Computed values

hybrid DFT (HSE06) run on V_O–H complex near the a-HfO2/a-Al2O3 interface, 0.1 Å into the amorphous Al2O3 from interface 1 (remark: one site in one model) finished: net spin moment (charge state -1) = 0.00 μB, length of the H atom's shortest bond, to Al (charge state -1) = 1.637 Å, intrinsic atomic orbital (IAO) charge of the H atom (charge state -1) = -0.28 e
hybrid DFT (HSE06) run on interstitial O in the Si4O5N2/Si(001) interface region, 1.0 Å into the Si from interface 2, bonded to 2 Si at charge 0 (remark: one site in one model) finished: net spin moment (charge state 0) = 0.00 μB, length of the O atom's shortest bond, to Si (charge state 0) = 1.617 Å, intrinsic atomic orbital (IAO) charge of the O atom (charge state 0) = -0.91 e